DFT results

r2SCAN run on Zr2Fe2GeSb in I-42d finished: density = 7.155 g/cm³, mean distance to the nearest neighbour = 2.606 Å, lattice constant a = 6.106 Å, lattice constant c = 12.16 Å, mean distance from the Fe site to its 8 nearest neighbours = 2.641 Å
AM05 run on tetragonal MoNiRu2 in P4/mmm finished: density of states within about 0.2 eV of the Fermi level = 0.683 states/eV per atom, mean Fermi velocity = 4.509 10⁵ m/s
MS2 run on monoclinic tristrontium tungstate (Sr3WO6) in C2/m, +2% (010) biaxial strain finished: hole mass (harmonic mean over directions) = 2.458 m_e
PBEsol run on Sc2Mn4SiGeC2 in Amm2 finished: magnetic moment = 0.44 μB/atom